First-principles data

formula  space group  case  theory  remark  log10 diffusivity (m²/s, T = 100 °C)  log10 diffusivity (m²/s, T = 400 °C)  log10 diffusivity (m²/s, T = 800 °C)  effective activation energy of diffusivity, −k_B d(ln D)/d(1/T), at 400 °C [eV]  log₁₀ of the diffusivity prefactor in m²/s at 400 °C
Ta  P42/mnm  He migration by the interstitial mechanism, in the fastest direction, nearly isotropic  RPBE + harmonic transition-state theory on rescaled r2SCAN geometries and vibrations  not checked against measurements  -12.6  -9.8  -8.5  0.49  -6.2
CoAl intermetallic  Pm-3m  interstitial P diffusion  r2SCAN + harmonic transition-state theory  not checked against measurements; run without spin, though r2SCAN would give the crystal moments; the small cell strains the interstitial, raising its energy; the small cell strains the saddle, raising its energy; most of the impurity would be trapped at vacancies, so a measured diffusivity would be lower  -9.8  -8.7  -8.2  0.17  -7.4